Calculations on AlNb4Te4Se4 (100) [F-43m, no. 216] (Te2Se-terminated, with Se beneath, from the bulk band edges) with hybrid DFT (HSE06) yield an ionization energy of 5.6 eV.